According to r²SCAN+rVV10, the reaction Ta-N + HCl → Ta-Cl + H-N of one molecule with one Ta-N bond in Ta3N5 glass (one representative 2.06 Å bond, the attacked tantalum having 5 N neighbours and the leaving N having 4 Ta neighbours at 100°, 112° and 134° from the bond, in the reacted configuration) (remark: a learned potential made the glass; other bonds change too; the molecule splits at another bond first; the attacked bond doesn't fully break) has a Ta···N separation of the attacked centre and the leaving atom of 2.09 Å, a Ta–Cl distance (attacked atom to the molecule's Cl) of 2.81 Å, a Cl(molecule)–H(transferred) distance of 4.79 Å and a N(leaving)–H(transferred) distance of 1.04 Å.